Calculated properties

formula; system; theory; remark; result
isolated Cu adatom on a monolayer of Zn grown pseudomorphically on Cu(111); -; transition-state theory on PBEsol with r2SCAN+rVV10's prefactor; "not checked against measurements; the added element's arrangement is assumed; only a scale, as the barrier is under 3 kT"; "Γ_hop per path in the easiest direction at 25 °C 9.1e+11 s⁻¹; Γ_hop per path in the easiest direction at 100 °C 1.1e+12 s⁻¹; Γ_hop per path in the easiest direction at 250 °C 1.3e+12 s⁻¹; Γ_hop per path in the easiest direction at 400 °C 1.4e+12 s⁻¹"
periclase (magnesium monoxide); Nb dopant on a Mg site (NbMg), lowest-energy configuration for each charge state; HSE06 hybrid DFT; "the supercell may bias an open shell's anisotropy; not checked against measurements"; "ε(+3/+2) − E_VBM at ΔV/V = -1.5% (hydrostatic) 2.612 eV; ε(+3/+2) − E_VBM at ΔV/V = +1.5% (hydrostatic) 2.724 eV; ε(+3/+2) − E_VBM at -2% (001) biaxial strain, lowest-energy orientation 2.514 eV; ε(+3/+2) − E_VBM at +2% (001) biaxial strain, lowest-energy orientation 2.722 eV; defect level E(+3/+2) − E_v in the most stable orientation, uniaxially stressed along [110] to -1% strain 2.608 eV; defect level E(+3/+2) − E_v in the most stable orientation, uniaxially stressed along [110] to +1% strain 2.638 eV"
reaction H2* → 2 H* on Ru(0001) precovered with 1.9 dmpd per nm²; 1.59 nm² cell, dmpd: 2,4-dimethylpentadienyl; rev-vdW-DF2; "not checked against measurements; an adsorbed state may be short-lived"; reaction energy relative to isolated adsorbed species, without coadsorbate interactions -0.72 eV
dissociative (e,2e) reaction of gas-phase RhClBr2 leading to neutral RhClBr and the Br⁺ ion; -; B2GP-PLYP-D3(BJ)//ωB97X-D3(BJ); "not checked against measurements; a ground state's spin is unsure"; reaction threshold energy from thermochemistry at 0 K 13.69 eV